- Cu at the Σ = 5 (310)[001] symmetric tilt grain boundary in bcc Mo, substituting for Mo, 3.19 solute atoms per nm²: r2SCAN + Landauer transport (remark: this method missed its lab check on pure metals' clean boundaries; the solute changed the boundary's structure; may not be converged) ΔγGB (specific resistance change from the clean GB) 0.216 fΩ m², Sharvin-corrected specific resistance 0.884 fΩ m², 1 − T̄ (T̄ = mean electron transmission probability) 52.0 %, areal Landauer conductance 0.5886 ×10¹⁵ S/m²
- F interstitial at the asymmetric 70° (10 -6 -4 1)/(8 -6 -2 -9) grain boundary in hcp Ru, site ranked 57 of 79 from the most stable by a learned potential, 0.99 solute atoms per nm²: PBEsol + Landauer transport (remark: the same calculation in r2SCAN missed its lab check on pure metals' clean boundaries; it moved off that site as it relaxed) ΔγGB (specific resistance change from the clean GB) 0.024 fΩ m², Sharvin-corrected specific resistance 0.786 fΩ m², ⟨R⟩ for electrons impinging from the (10 -6 -4 1) grain 52.4 %, ⟨R⟩ for electrons impinging from the (8 -6 -2 -9) grain 58.1 %, areal Landauer conductance 0.7027 ×10¹⁵ S/m²
- N solute at the fcc Cu Σ3 (112)[1-10] STGB, interstitial, 3.19 solute atoms per nm²: r2SCAN + Landauer transport (remark: this method missed its lab check on pure metals' clean boundaries; may not be converged) ΔγGB (specific resistance change from the clean GB) 0.518 fΩ m², Sharvin-corrected specific resistance 0.623 fΩ m², 1 − T̄ (T̄ = mean electron transmission probability) 41.3 %, areal Landauer conductance 0.6622 ×10¹⁵ S/m²
- Σ3 (111)[1-10] symmetric tilt grain boundary of CsCl-structured NiAl with C in interstitial sites, 3.52 solute atoms per nm²: LAK + Landauer transport (remark: the same calculation in r2SCAN missed its lab check on pure metals' clean boundaries; may not be converged) ΔγGB (specific resistance change from the clean GB) 0.105 fΩ m², Sharvin-corrected specific resistance 0.823 fΩ m², 1 − T̄ (T̄ = mean electron transmission probability) 47.0 %, areal Landauer conductance 0.5712 ×10¹⁵ S/m²